Calculated properties

When pseudomorphic V on Nb(100) (2 monolayers) is calculated with r2SCAN+rVV10, the electron work function is 3.82 eV, the minimum interatomic distance between the first monolayer and substrate Nb is 2.79 angstrom, the Bader charge q per atom, first atomic layer is 0.11 e, the abs(μ_spin) per atom (Hirshfeld, top layer) is 2.12 Bohr magnetons and the top-layer d-band center, ε_d − E_F is 0.98 eV.